DFT results

| formula | space group | theory | result |
|---|---|---|---|
| Pu₃CaRb₄O₁₂ | Im3̄m, No. 229 | r2SCAN+U | number of electrons in occupied 2p states per O atom 4.7; DOS-weighted average of E − E_VBM over occupied O 2p states -2.60 eV |
| PdFe₅ | Cmmm, No. 65 | DFT (r2SCAN) | spectral position of the reflectivity minimum 410 nm; R at the reflectance dip 49 % |
| MnFeF4 | Pnc2 | r2SCAN+U | distance to the convex hull 16 meV atom⁻¹; density 4.10 g cm⁻³ |
| InYSe₃ | R3m, No. 160 | r2SCAN+rVV10 | hydrostatic pressure coefficient of the energy gap 117 meV/GPa; calculated volume deformation potential of the band gap aV -4.07 eV; calculated derivative of the smallest direct gap with respect to ln V -4.07 eV; K 34.7 GPa |
| Fr2NaCrH6 | P-3m1 | DFT (r2SCAN) | hole effective mass mh* in the (001) plane 48 mₑ |
| Pt₂SrBa₃O₉ | P3̄m1, No. 164 | DFT (r2SCAN) | magnitude of the spin contribution to the platinum magnetic moment in the presence of SOC 0.00 μB; magnitude of the spin contribution to the oxygen magnetic moment in the presence of SOC 0.00 μB; net μ_spin (SOC) 0.00 μB per formula unit |
| AcCe₂Rb₃Te₆ | C2/m, No. 12 | r2SCAN+rVV10 | number of electrons in occupied 4p states per Rb atom 6.0; DOS-weighted average of E − E_VBM over occupied Rb 4p states -11.47 eV; number of electrons in occupied 5d states per Ce atom 1.7; number of electrons in occupied 4f states per Ce atom 1.2; DOS-weighted average of E − E_VBM over occupied Ce 4f states -0.14 eV; number of electrons in occupied 6d states per Ac atom 1.8 |
| Au₃MgSr₂Sb₄ | P4̄m2, No. 115 | r2SCAN+rVV10 | number of electrons in occupied 5d states per Au atom 9.7; DOS-weighted average of E − EF over occupied Au 5d states -5.32 eV; number of electrons in occupied 5s states per Sb atom 1.8; DOS-weighted average of E − EF over occupied Sb 5s states -9.91 eV; number of electrons in occupied 5p states per Sb atom 4.1; DOS-weighted average of E − EF over occupied Sb 5p states -3.60 eV |
| AlRuNbMg | F4̄3m, No. 216 | DFT (r2SCAN) | stiffness matrix element C11 221 GPa; stiffness matrix element C12 136 GPa; stiffness matrix element C44 109 GPa |
| RuHBrCl₆ | C2, No. 5 | r2SCAN+rVV10 | closest H–Cl contact distance 1.57 angstrom; closest Ru–Cl contact distance 2.25 angstrom; closest Br–Cl contact distance 2.39 angstrom |
| Mo2Rh3Pt3 | Pm | DFT (r2SCAN) | shear modulus μ 102 GPa; E 274 GPa; Poisson's ratio 0.34; density 15.4 g cm⁻³; K 290 GPa; elastic anisotropy (universal index) 0.23 |
| RuCe₄At₅ | C2/m, No. 12 | r2SCAN+rVV10 | zz component of the Ru electric-field-gradient tensor in its principal axis system 14.2 ×10²¹ V/m²; quadrupole asymmetry parameter for ruthenium 0.31; modulus of the ruthenium nuclear quadrupole coupling e²Qq/h 158 MHz; highest ν_NQR(Ru) 46.6 MHz |
| C₄H₇CdN₃O₆S | P1̄, No. 2 | r2SCAN+rVV10 | effective mass of electrons 16.00 mₑ |
| MoBiO₄Cl | C2/m, No. 12 | DFT (r2SCAN) | effective mass of electrons 1.70 mₑ |
| BiTlRbCs | Imm2, No. 44 | r2SCAN+rVV10 | imaginary part of the dielectric constant due to interband transitions at 3 eV 9.2; imaginary part of the dielectric constant due to interband transitions at 5 eV 3.2 |
| Li2Sr8B20O36(B2O5)(OH)2 | P-1 | DFT (r2SCAN) | ΔEf -2.79 eV/atom |